DFT results

Zn2BeO3 [Imm2], interstitial H by DD-RSH-CAM (remark: further charges may be stable) -> transition level ε(-/+) measured from the VBM 5.02 eV, transition level ε(-/+) measured down from the CBM 0.14 eV
beta-Si3N4 [P63/m], O on N's site next to interstitial O by r2SCAN -> metastable transition level ε(3-/2-) measured from the VBM 4.21 eV
Zr$_{2}$Cu [I4/mmm, no. 139], dilute Co solute by r2SCAN (remark: it replaces Cu) -> enthalpy of solution at saturation 0.11 eV, volume change of the host lattice -2.0 Å³ per solute atom, solute magnetic moment 1.5 μB
ThAs [Fm-3m], (111) surface, ending in half a plane of Th over As by r2SCAN+rVV10 -> surface energy γ 2.07 J/m2
BaMg$_{5}$As$_{4}$ [P$\bar{3}$m1, no. 164], potassium dopant on a barium site (K$_\text{Ba}$) by DD-RSH-CAM -> transition level ε(-/0) measured from the VBM 0.01 eV, transition level ε(-/0) measured down from the CBM 1.47 eV
(103) BaAu$_{2}$S$_{2}$ surface [I4$_{1}$/amd, no. 141], terminated by a half-occupied layer of Au, with S beneath by r2SCAN+rVV10 -> direction-averaged surface stress (tensile positive) 0.4 N/m
Nd(IO$_{3}$)$_{3}$ [P2$_{1}$/c, no. 14], chlorine dopant on an oxygen site (Cl$_\text{O}$), site 4e at 0.33 0.59 0.88 by r2SCAN with HSE06 band edges (remark: further charges may be stable) -> E$_{ZPL}$ (hole capture, initial charge -1) 2.46 eV, relaxation energy E$_{rel}$ (hole capture, initial charge -1) 1.12 eV, PL peak position for radiative hole capture by the -1 charge state 1.33 eV, full width at half maximum of the emission band at room temperature for hole capture at charge -1 0.63 eV
ZrSiO$_{4}$ [I4$_{1}$/amd, no. 141], vacancy–fluorine complex (V$_\text{O}$–F$_\text{O}$) by PBE0 -> transition level ε(+/3+) measured from the VBM 3.70 eV, transition level ε(-/+) measured from the VBM 5.84 eV, transition level ε(2-/-) measured from the VBM 6.16 eV
mu-Nb6Fe7 [R-3m], neutral Fe vacancy, site 3a at 0 0 0, Fe-rich by r2SCAN -> formation energy E$_{f}$ 2.36 eV
(001) Ca$_{2}$In surface [Pnma, no. 62], Ca-terminated, with In beneath by r2SCAN -> direction-averaged surface stress (tensile positive) 0.6 N/m
orthorhombic Ta$_{3}$N$_{5}$, ruthenium dopant on a tantalum site (Ru$_\text{Ta}$), site 8f at 0 0.13 0.56 by DD-RSH-CAM -> transition level ε(2-/-) measured from the VBM 1.62 eV, transition level ε(2-/-) measured down from the CBM 0.73 eV, transition level ε(3-/2-) measured from the VBM 2.29 eV, transition level ε(3-/2-) measured down from the CBM 0.06 eV
diamond (C), germanium-vacancy complex (V$_\text{C}$–Ge$_\text{C}$) by HSE06 -> binding energy E$_{b}$ (Ge$_\text{C}^{0}$ + V$_\text{C}^{+}$ ⇌ (Ge$_\text{C}$-V$_\text{C}$)$^{+}$, energy released on pairing) 5.51 eV, binding energy E$_{b}$ (Ge$_\text{C}^{0}$ + V$_\text{C}^{0}$ ⇌ (Ge$_\text{C}$-V$_\text{C}$)$^{0}$, energy released on pairing) 5.86 eV, binding energy E$_{b}$ (Ge$_\text{C}^{0}$ + V$_\text{C}^{-}$ ⇌ (Ge$_\text{C}$-V$_\text{C}$)$^{-}$, energy released on pairing) 6.18 eV, binding energy E$_{b}$ (Ge$_\text{C}^{0}$ + V$_\text{C}^{2-}$ ⇌ (Ge$_\text{C}$-V$_\text{C}$)$^{2-}$, energy released on pairing) 8.21 eV
C14H12InN5O8 [Aea2], neutral In vacancy, In-rich by r2SCAN+rVV10 -> formation energy before relaxation 10.07 eV, change in total magnetization 1 μB
Ba$_{3}$(BO$_{3}$)P [P6$_{3}$/mmc, no. 194] by r2SCAN with HSE06 band edges -> n-type doping limit below the CBM -0.08 eV
(110) Cr$_{3}$GaN surface [P$\bar{4}$m2, no. 115], terminated by a half-occupied layer of Cr, with CrGaN beneath by r2SCAN -> sphere-integrated magnetisation of the outermost chromium atoms 2.82 μB
(0001) Ba$_{3}$Bi$_{2}$TeO$_{9}$ surface [P$\bar{3}$c1, no. 165], terminated by a half-occupied layer of Te, with 3 O beneath by r2SCAN -> bulk CBM minus lowest unoccupied surface-state energy 1.25 eV, direction-averaged surface stress (tensile positive) 0.6 N/m
In0.5Ga0.5N [P63mc], random alloy by r2SCAN -> ΔH$_{f}$ -0.33 eV/atom
(012) TiSn$_{4}$O$_{10}$ surface [P$\bar{1}$, no. 2], terminated by 5 O, with Ti$_{2}$Sn$_{3}$ beneath and, on the other side, terminated by 5 O, with 5 Sn beneath by r2SCAN -> mean E$_{surf}$ 1.34 J/m2, average of the principal surface stresses (mean of both faces, tension positive) 1.5 N/m
(0001) Nb$_{10}$Si$_{7}$ surface [P$\bar{3}$1m, no. 162], terminated by a half-occupied layer of Nb, with 3 Nb beneath by r2SCAN -> perpendicular relaxation of the outermost niobium atoms away from the slab's central plane -0.16 Å
(001) ZrTaSb surface [I4/mmm, no. 139], Zr-terminated, with Sb beneath by r2SCAN -> direction-averaged surface stress (tensile positive) -0.4 N/m
(11$\bar{1}$) Cu$_{2}$B$_{2}$SeS$_{3}$ surface [C2, no. 5], S-terminated, with Cu beneath, from the bulk band edges by r2SCAN -> ionization energy 5.19 eV
LiAlGe [F$\bar{4}$3m, no. 216], aluminum self-interstitial (Al$_\text{i}$) by r2SCAN with HSE06 band edges (remark: further charges may be stable) -> transition level ε(0/+) measured from the VBM 0.40 eV, transition level ε(0/+) measured down from the CBM 0.01 eV
(100) Cd$_{4}$BeS$_{5}$ surface [I$\bar{4}$, no. 82], S-terminated, with Cd and Cd beneath by r2SCAN -> surface energy γ 0.81 J/m2
(100) La$_{3}$NS$_{3}$ surface [Pnma, no. 62], LaS-terminated, with S beneath by r2SCAN -> direction-averaged surface stress (tensile positive) 1.0 N/m